{"formula": "wurtzite beryllium oxide", "case": "Cr_Be center, -1 charge state with 5 unpaired e⁻", "xc": "r²SCAN", "displacement of Cr from the lattice site [Å]": 0.09}
{"formula": "CH3NH_ads → CH2NH_ads + H_ads on silicon-terminated TiSi2(111) with the C54 structure", "xc": "harmonic transition-state theory on rev-vdW-DF2", "remark": "this method missed its lab check on barriers", "log10 of the forward rate constant in s⁻¹ (200 °C)": 0.6, "log10 of the forward rate constant in s⁻¹ (300 °C)": 2.7, "log10 of the forward rate constant in s⁻¹ (400 °C)": 4.2, "log10 of the backward rate constant in s⁻¹ (300 °C, per site at unit coverages)": 4.8}
{"formula": "sulfur-containing 52.2° asymmetric Σ75 boundary with GB planes (3 -4 0) and (2 -11 10) in bcc tungsten", "case": "lowest-energy structure located, 2.66 solutes per nm²", "xc": "PBEsol", "remark": "not checked against measurements", "segregation energy from its most stable site in bulk W (negative if bound) (mean per solute atom) [eV]": -3.20}
{"formula": "gas-phase reaction MoOF4 + Si(CH3)(OSiH3)3 → MoO(CH3)F3 + SiF(OSiH3)3", "case": "second reactant: a molecular model of a methyl; surface modeled: a low-k organosilicate", "xc": "PBE0-D3(BJ)//ωB97X-D3(BJ)", "remark": "not checked against measurements", "reaction enthalpy at 298 K [kJ/mol]": -23.8}
{"formula": "gaseous OsF3", "case": "name: osmium trifluoride", "xc": "ωB97M-V without VV10//ωB97X-D3(BJ)", "dipole moment [D]": 1.13}
{"formula": "beta-Si3N4", "sg": "P63/m", "case": "Sr on Si's site, in the growth that favours it most, with chemical potentials relative to the elements of -2.23 eV for Sr and -1.6 eV for Si", "xc": "r²SCAN with HSE06 band edges", "remark": "not converged with the cell's size; not checked against measurements", "formation energy with Fermi level at valence band top (charge -2) [eV]": 10.98, "formation energy with Fermi level in mid gap [eV]": 5.21}
{"formula": "non-crystalline InGaZnO4", "case": "O atom (bonded to 2 In and 2 Ga; 3.97 Å from the defect) at an O vacancy holding one H (charge -1; as H on metal; the missing O was bonded to 3 In and 1 Zn; nearest metals Zn at 1.6 Å, In at 1.9 Å, In at 2.4 Å, In at 2.4 Å and Ga at 3.5 Å)", "xc": "HSE06 on r²SCAN geometries", "remark": "such values missed their lab check; a learned potential made the glass; metals trap two of the electrons, and in HSE06 such forms are almost never as stable as charge +1", "quadrupole coupling C_Q of ¹⁷O [MHz]": -1.69}
{"formula": "amorphous phase of In-Ga-Zn-O with 2:1:1 cation stoichiometry", "case": "Zn atom (bonded to 3 O; to 5 O without the defect; 2.40 Å from the defect) at an O vacancy holding one H (charge -1; as H on metal; the missing O was bonded to 2 Ga and 1 Zn; nearest metals Ga at 1.7 Å, Ga at 1.9 Å, Zn at 2.4 Å, Ga at 2.6 Å and Ga at 3.7 Å)", "xc": "LAK on r²SCAN geometries", "remark": "such values missed their lab check; a learned potential made the glass; the structure isn't a minimum in HSE06; metals trap two of the electrons, and in HSE06 such forms are almost never as stable as charge +1", "quadrupole coupling C_Q of ⁶⁷Zn [MHz]": -24.9}
{"formula": "4H-SiC(0001), with one H on each top Si atom", "case": "surface Si atom (bonded to 3 C, and to O of the adsorbate; level with the adsorbate-free surface's top heavy atom) beside reacted N2O (split into N2 (with no bond to the surface) and OH (with H from the slab, on Si)), coverage 1.02 per nm²", "xc": "HSE06 ΔSCF on r²SCAN+rVV10 geometries", "remark": "other products may be lower", "core-level Si 2p3/2 binding energy (from the vacuum level of the adsorbate-free surface, calibrated to one measured line) [eV]": 106.00, "core-level Si 2p3/2 binding-energy shift (relative to the substrate's own line) [eV]": 0.36}
{"formula": "bare AlN(10-10)", "case": "F atom (bonded to Al of the surface; F-surface Al 1.67 Å; one of 2 alike) of reacted NF3 (split into N (on N) and 3 × F (on Al)), coverage 1.08 per nm²", "xc": "HSE06 ΔSCF on r²SCAN+rVV10 geometries", "remark": "not checked against measurements; other products may be lower", "core-level F 1s binding-energy shift (relative to F bonded to N in gaseous NF3) [eV]": -6.00}
{"formula": "dimer-reconstructed Si(100)-(2×1) surface with each dimer atom capped by one H", "case": "etch step F2(g) → F (on a further Si and a further Si) + F (on the site's own Si), with the surface's Si-Si parted (the first reaction of F2 near the Si-Si dimer bond of (*Ge)(*Si)(*SiH)SiH; Ge in place of one of the site's Si neighbours), in-plane supercell area: 1.18 nm2", "xc": "r²SCAN+rVV10", "remark": "not checked against measurements", "adsorption energy before reaction (negative if bound) [eV]": -0.07, "reaction energy (from the separated reactants to the product) [eV]": -5.98}
{"formula": "transition state of the gas-phase oxidative addition Ru(chd)(CO)2 + H2 → RuH2(chd)(CO)2", "case": "singlet path, step 2 of 2; chd: 1,3-cyclohexadiene", "xc": "ωB97X-D3(BJ)", "H-H distance (bond that the reaction breaks) [Å]": 1.55, "H-H Mayer bond order (bond that the reaction breaks)": 0.13, "Ru-H distance (shorter bond that the reaction forms) [Å]": 1.60, "Ru-H Mayer bond order (shorter bond that the reaction forms)": 0.76, "Ru-H distance (longer bond that the reaction forms) [Å]": 1.61, "Ru-H Mayer bond order (longer bond that the reaction forms)": 0.74}